First-principles data

- melt-quenched amorphous InGaZnO4 (quench rate 270 K/ps), O vacancy holding one H (charge 0; as H on metal; the missing O was bonded to 2 In and 1 Zn; nearest metals In at 1.8 Å, In at 2.0 Å, In at 2.6 Å, Ga at 3.2 Å and Ga at 3.3 Å): HSE06 on r²SCAN geometries (remark: not checked against measurements; a learned potential made the glass; this form is never the stable one in HSE06) standard deviation of the whole ESR pattern from In, Ga and H hyperfine splittings 454.4 mT, standard deviation of the whole ESR pattern from In, Ga and H hyperfine splittings (without the nucleus that adds most) 56.7 mT, participation ratio of the spin (as a share of a cell of about 170 atoms) 0.033